DFT results

At the HSE06 ΔSCF on r²SCAN+rVV10 geometries level, a surface Si atom (bonded to 3 Si, and to C of the adsorbate; 0.3 Å below the adsorbate-free surface's top heavy atom) beside intact adsorbed Pt(MeCp)Me3 on bare Si(100), with buckled dimers (p(2×2)) (coverage 0.85 per nm²) (remark: its lab check passed, but had no case like this; partly dissociated, with a bond stretched by over 18%; at best metastable, as a reacted form is lower) shows an EB(Si 2p3/2) (adsorbate-free surface E_vac = 0, calibrated to one experimental line) of 104.50 eV and a Si 2p3/2 relative binding energy (substrate line set to zero) of 0.20 eV.